First-principles data

Compound & Space group & experiment & Theory & Result \\
\hline
O5 V1 Y2 & P2$_1$2$_1$2$_1$, orthorhombic & - & r²SCAN+U & N$_V$ (300 K) 5.2e+20 cm⁻³; energy offset ΔE to the next same-spin valence band 0.00 eV; ΔE to VB top of opposite spin 1.60 eV \\
B4 Co1 Ta1 & P6/mmm, hexagonal & - & r2SCAN & real permittivity ε′ at 633 nm 2.8; ε″(633 nm) 22 \\
Cr1 Mg30 O32 Zn1 & P4/mmm, tetragonal & - & r²SCAN+U & minimum magnesium–oxygen bond distance d$_{min}$ 2.03 Å; minimum chromium–oxygen bond distance d$_{min}$ 2.07 Å; minimum zinc–oxygen bond distance d$_{min}$ 2.12 Å \\
Pt1 S2 Y4 & Cmcm, orthorhombic & - & r2SCAN & Drude plasma energy ħΩ_p 2.48 eV; rms electron group velocity at E$_F$ 3.52 ×10⁵ m/s; figure of merit ρ$_{0λ}$ 30.1 ×10⁻¹⁶ Ω m²; smallest principal plasma frequency 1.50 eV; max. plasma freq. 3.48 eV; figure of merit ρλ along the optimal transport axis 16.3 ×10⁻¹⁶ Ω m² \\
La1 Re2 Si2 & Imma, orthorhombic & - & r2SCAN & interband ε$_2$ averaged over 800–2500 nm 20 \\
In1 Rh2 U2 & P4/mbm, tetragonal & - & r2SCAN & total DOS at the Fermi energy calculated with SOC 1.09 per eV per atom \\
CaBiO3 & R3 & - & r2SCAN & average Bader charge of Ca 1.60 e; average Bader charge of Bi 2.24 e; average Bader charge of O -1.28 e \\
Lu2CuB4O10 & P21/c & - & r2SCAN & 46 component of the elastic stiffness tensor in Voigt notation 3.4 GPa \\
Cr4GaAlC2 & P-6m2 & - & r2SCAN & average volume of chromium atoms by Bader partitioning 10.4 Å3; average volume of gallium atoms by Bader partitioning 16.1 Å3; average volume of aluminum atoms by Bader partitioning 13.6 Å3; average volume of carbon atoms by Bader partitioning 9.6 Å3 \\
Ti2PdIn & P4/mmm & - & r2SCAN & heat of formation -0.40 eV/atom \\
W6Mo5Mn & P-1 & - & r2SCAN & minimum tungsten–molybdenum bond distance d$_{min}$ 2.70 Å; nearest-neighbour W–W distance 2.70 Å; minimum molybdenum–manganese bond distance d$_{min}$ 2.73 Å \\
YScGa2 & Amm2 & - & r2SCAN & L* (CIELAB colour) 74; CIELAB a* 0.00; CIE b* 7; CIE 1976 a,b chroma 7 \\
V$_2$O$_5$ (vanadia) & P2$_1$/c, monoclinic & - & r²SCAN+rVV10 shifted to the HSE06 gap & E$_{onset}$ (direct absorption, α = 1/μm) 3.72 eV; calculated absorption threshold measured from the band-gap energy 0.13 eV; E$_{onset}$ (direct absorption, α = 10/μm) 4.10 eV; absorption coefficient at 589 nm from direct transitions 0.00 per μm; theoretical maximum power conversion efficiency of a 0.5 μm thick solar cell from direct absorption 0.6 % \\
CmFe$_2$AsN & Cmcm, orthorhombic & - & r2SCAN & resistivity–mean free path product along the worst axis 63.9 ×10⁻¹⁶ Ω m²; spin polarisation of the current -5 % \\
La2Sn5Ge & I4mm & - & r2SCAN & electron occupation of the 5p subshell per tin atom 2.4; occupied Sn 5p band centre relative to E$_F$ -2.83 eV; electron occupation of the 4s subshell per germanium atom 1.6; occupied Ge 4s band centre relative to E$_F$ -8.08 eV; electron occupation of the 4p subshell per germanium atom 2.5; occupied Ge 4p band centre relative to E$_F$ -2.66 eV \\
Nb6 Ru1 Zn1 & I4/mmm, tetragonal & - & r2SCAN & width of the hyperbolic frequency range 0.00 eV; interband ε$_2$ averaged over 800–2500 nm 64 \\
Ga2 Ge1 Pt3 & P2$_1$/m, monoclinic & - & r2SCAN & EFG V$_{zz}$ (Ge) 9.62 ×10²¹ V/m²; asymmetry parameter η of the Ge EFG tensor 0.45; size of the Ge NMR quadrupolar coupling C$_Q$ 45.6 MHz; position of the highest-frequency peak in the germanium NQR spectrum 7.47 MHz \\
Cl6 Np1 Tl1 V1 & P$\bar{3}$1c, trigonal & - & r²SCAN+U & largest local spin moment inside an integration sphere 3.69 μ_B \\
LiClO$_4$·3H$_2$O & P6$_3$mc, hexagonal & refractive index 1.447 (H4_18, at 589 nm, along c) & r²SCAN+rVV10 shifted to the HSE06 gap & static index of refraction (electronic only) 1.54; ε$_{inf}$ 2.36; optical constant n at 589 nm 1.55; optical birefringence (λ → ∞) 0.037; birefringence at a wavelength of 589 nm 0.037; Abbe number 82 \\
Ag1 F6 Rb2 Zn1 & I4/mmm, tetragonal & - & r2SCAN & E$_{hull}$ 11 meV atom⁻¹; atomisation energy per atom 3.54 eV/atom; density 4.93 g/cc \\
Cs4 Cu1 O2 Rb1 Se1 & P4/mmm, tetragonal & - & r²SCAN+rVV10 & calculated minimum direct band gap 0.93 eV \\
Ba3 Li4 Sb4 & Immm, orthorhombic & - & r²SCAN+rVV10 & total DOS at the Fermi energy calculated with SOC 0.08 per eV per atom \\
Br5 K1 Rb2 Zn1 & I4/mcm, tetragonal & - & r²SCAN+rVV10 shifted to the HSE06 gap & static index of refraction (electronic only) 1.72; ε$_{inf}$ 2.95; optical constant n at 589 nm 1.75; optical birefringence (λ → ∞) 0.005; birefringence at a wavelength of 589 nm 0.006; Abbe number 35 \\
Au1 La1 S1 Sn1 & R$\bar{3}$m, rhombohedral & - & r²SCAN+rVV10 & heat of formation -1.24 eV/atom \\